r2SCAN on HSE06 geometries predicts that a Be-for-In substitution in bixbyite indium sesquioxide (space group Ia-3) (charge 0, spin 1/2, on the In site with 6 O at a mean 2.19 Å, about C1 symmetry) (remark: a lower, rearranged state exists) has a total spin-up minus spin-down population of the Be atoms of 0.00 electrons, a total spin-up minus spin-down population of the In atoms of -0.02 electrons and a total spin-up minus spin-down population of the O atoms of 1.03 electrons.